DFT results

[optPBE-vdW] orthorhombic K2Li2TeSe [Pmc21, no. 26]: formation energy from the elements = -1.2 eV per atom